We ran r2SCAN on rhombohedral ordered Cs1.5KLi0.5Sb [R-3m, No. 166] and found that its CBM effective mass is 0.21 m_e.
When tetragonal ordered Cd0.5Zn0.5Te [I-42d, No. 122] is calculated with HSE06 (remark: doubtful: it includes the strain energy of another functional's geometry), the formation enthalpy is -0.59 eV atom⁻¹.